α-In₂Se₃-structured GaInSSe₂ monolayer ordered Se-Ga-S-In-Se from its bottom face, the polar form is the one with its fourfold metal below, uniform polarization reversal at fixed lattice, at the transition state / r2SCAN+rVV10 (remark: not checked against measurements) / max d(In-Se) for CN(In) = 4 2.61 Å